Calculated properties

[TASK] HgPb2SnS4 (Cmmm, #65): electronic DOS in a window of about ±0.2 eV centered on the Fermi energy = 0.121 states/eV per atom